Calculated properties

Within GGA-PBE, CaGaAl2As [P3m1] (-1% uniaxial strain along [0001]) is found to have a density of states N(E) averaged over approximately E<sub>F</sub> ± 0.2 eV of 0.231 states/eV per atom, a strain energy per atom of 0.579 meV atom⁻¹ and an applied uniaxial stress (σ > 0 for tension) of -0.703 GPa.